According to DFT-r2SCAN, CaIrZnGe2 [No. 119] has a reflectivity (450 nm) of 43 %, a reflectivity (550 nm) of 41 %, a reflectivity (633 nm) of 38 % and a reflectivity (650 nm) of 40 %.
At the DFT-r2SCAN level, BiSc6S3 [No. 11] shows a magnetization M of 0.00 μB per atom.
According to DFT-r2SCAN, Pd3Cu3In2 [No. 47] has an ε′(633 nm) of -9.1 and an Im(ε) at 633 nm of 14.
According to r2SCAN+rVV10, La4SiAs2 [I-42d] has a volume per atom of 28.0 A^3/atom.
According to r2SCAN+rVV10, plutonium tetrabromide (PuBr4) [No. 12] has a saturation magnetization of 0.28 T.
According to DFT-r2SCAN, LaCu6P2 [No. 123] has a plasma energy of 5.09 eV, a v_F,rms of 6.18 ×10⁵ m/s, a product of electrical resistivity ρ and carrier mean free path λ of 12.9 ×10⁻¹⁶ Ω m², an ω_p,min of 4.60 eV, a largest intraband plasma frequency of 5.94 eV and a ρ_0λ along the best axis of 10.3 ×10⁻¹⁶ Ω m².
At the DFT-r2SCAN level, Yb2ScNbO6 [Fm-3m] shows a shortest Nb–O distance of 1.97 Å, a shortest Sc–O distance of 2.04 Å and a shortest Yb–O distance of 2.83 Å.
At the r2SCAN+rVV10 level, Rb2Tl2Se3 [No. 12] shows a zz component of the Rb electric-field-gradient tensor in its principal axis system of 6.00 ×10²¹ V/m², an EFG asymmetry parameter η at the Rb site of 0.40, a Rb NQCC (absolute value) of 19.4 MHz, a highest nuclear quadrupole resonance frequency of rubidium of 9.93 MHz, a zz component of the Tl electric-field-gradient tensor in its principal axis system of -18.0 ×10²¹ V/m² and an EFG asymmetry parameter η at the Tl site of 0.06.
According to r2SCAN+U+rVV10, K3Ag2NiCl9 [P-3m1] has a magnetization M of 0.00 μB per atom.
According to r2SCAN shifted to the HSE06 gap, BiGaIr2S6 [No. 11] has a refractive index (589 nm, 11° from c) of 3.56, a refractive index for 589 nm light polarised at an angle of 37° to the a-axis of 3.88 and a n_b(589 nm) of 4.06.
According to r2SCAN+rVV10, Sr2LaZn2As4 [No. 12] has a stiffness matrix element C46 of 3.7 GPa.
At the r2SCAN+U level, Tl2CrPu3O12 [No. 12] shows a Bader partial charge averaged over Tl sites of 0.87 e, a Bader partial charge averaged over Cr sites of 1.97 e, a Bader partial charge averaged over Pu sites of 2.70 e and a Bader partial charge averaged over O sites of -0.98 e.
At the DFT-r2SCAN level, FrUSbO6 [No. 74] shows an E above hull of 0.0 meV/atom, a density ρ of 7.18 g/cm³ and a ΔE_f with SOC of -2.501 eV per atom.
At the DFT-r2SCAN level, NaCeGa4S8 [Fddd] shows a shortest Ga–S distance of 2.25 Å, a shortest Ce–S distance of 3.01 Å and a shortest Na–S distance of 3.05 Å.
According to DFT-r2SCAN, Y2RhAgC [No. 123] has an unscreened Drude plasma energy of 3.94 eV, a smallest principal Drude plasma energy ħω_p of 3.77 eV, a first (lowest) plasmon energy of 7.69 eV, a solar absorptance α_s (opaque) of 48 %, a light transmittance τ_v of a 10 nm layer of 31 % and a width of the hyperbolic frequency range of 0.00 eV.
At the r2SCAN+rVV10 shifted to the HSE06 gap level, BiSb7Te12 [No. 12] shows a static refractive index n(0) of 5.99, an optical permittivity ε_opt of 35.9, an optical constant n at 589 nm of 5.96, a birefringence Δn at long wavelengths of 0.520, a 589 nm birefringence of 2.117 and a photon energy at which the direct absorption coefficient reaches 1 μm⁻¹ of 0.66 eV.
According to r2SCAN+U, CdCrF6 [No. 148] has an electron mass m* in the basal (ab) plane of 18 m₀ and an electron effective mass m_e* along the c direction of 15 m₀.
According to DFT-r2SCAN, RbPb2F5 [No. 71] has a Rb 4p electron count per atom (filled states) of 6.0, a band center ε_4p − E_VBM of occupied Rb states of -8.93 eV, a Pb 6s electron count per atom (filled states) of 1.9, a band center ε_6s − E_VBM of occupied Pb states of -4.66 eV, a Pb 6p electron count per atom (filled states) of 0.7 and a band center ε_6p − E_VBM of occupied Pb states of -3.37 eV.
According to DFT-r2SCAN, HfTi3As2P2 [No. 156] has a CIELAB lightness L* of 75, a color coordinate a* of 2, a b* (CIELAB color) of 3 and a C* (CIELAB color) of 3.
At the r2SCAN+rVV10 level, AgCdGaTe3 [No. 8] shows a Ga NQCC (absolute value) of 18.1 MHz and a highest nuclear quadrupole resonance frequency of gallium of 9.24 MHz.
At the DFT-HSE06 level, Pb2OsO5 [No. 71] shows a maximum absolute local magnetic moment on Os (atomic-sphere integration) of 0.88 μ_B.
At the DFT-r2SCAN level, La3Rh2Ge4 [No. 12] shows a volume per atom of 22.9 A^3/atom.
At the r2SCAN+U level, Sr4MnRuO8 [No. 65] shows an energy separation to the next valence band of the same spin of 1.27 eV.
According to DFT-r2SCAN, PrNHCl [P63mc] (remark: 4f levels left out) has an E above hull of 0.0 meV/atom and a density ρ of 4.39 g/cm³.
At the DFT-r2SCAN level, ordered Sr0.5Ca0.5Sn2 [No. 216] shows a zz component of the Sr electric-field-gradient tensor in its principal axis system of 0.00 ×10²¹ V/m², a zz component of the Ca electric-field-gradient tensor in its principal axis system of 0.00 ×10²¹ V/m², a zz component of the Sn electric-field-gradient tensor in its principal axis system of 9.43 ×10²¹ V/m² and an EFG asymmetry parameter η at the Sn site of 0.00.
At the r2SCAN+U level, KGaPu2Cl8 [No. 10] shows a magnitude of the spin contribution to the plutonium magnetic moment in the presence of SOC of 4.53 μ_B.
According to DFT-r2SCAN, Lu2Pd2Pb [No. 127] has an ε_2^inter(0.5 eV) of 48, an ε_2^inter(0.75 eV) of 43, an ε_2^inter(1 eV) of 41, an ε_2^inter(1.25 eV) of 28, an ε_2^inter(1.5 eV) of 19 and an ε_2^inter(2 eV) of 19.
At the DFT-r2SCAN level, Zr6ZnSn2 [P-62m] shows a Sn 5p electron count per atom (filled states) of 3.1 and a barycentre of the filled part of the Sn 5p band referenced to the Fermi energy of -2.41 eV.
According to r2SCAN+U, Mn2Am3Sb3O14 [R-3m] has an absolute difference between majority- and minority-spin VBM energies of 1.50 eV and an onset of opposite-spin states above the bottom of the conduction band of 0.33 eV.
According to DFT-r2SCAN, MgZrPd [P-62m] has an unscreened Drude plasma energy of 3.12 eV, a smallest principal Drude plasma energy ħω_p of 2.57 eV, a first (lowest) plasmon energy of 12.31 eV, a −Re(ε)/Im(ε) at a wavelength of 633 nm of 0.60, a solar absorptance α_s (opaque) of 38 % and a light transmittance τ_v of a 10 nm layer of 29 %.
According to r2SCAN+U, Fe3OF5 [No. 65] has a volume per atom of 11.8 A^3/atom.
According to DFT-r2SCAN, FePdPtZn [No. 119] has a ρλ product along the least favorable axis of 18.6 ×10⁻¹⁶ Ω m² and a transport spin polarisation of 89 %.